DFT results

H-covered Si(001)-2×1, calculated in a cell of four dimers, reaction H* + H* → H2(g) (recombinative desorption) at the two atoms of one dimer (Si-H and Si-H), cell cross-section 1.18 nm² parallel to the surface; transition-state theory on HSE06-D3(BJ)//r2SCAN+rVV10 (remark: r2SCAN+rVV10 missed its lab check on barriers); log₁₀ of the first-order rate constant for barrier crossing at 400 °C, in s⁻¹: -5.9; log₁₀ of the first-order rate constant for barrier crossing at 600 °C, in s⁻¹: -1.5; log₁₀ of the first-order rate constant for barrier crossing at 800 °C, in s⁻¹: 1.3; log₁₀ of the first-order rate constant for barrier crossing at 1000 °C, in s⁻¹: 3.3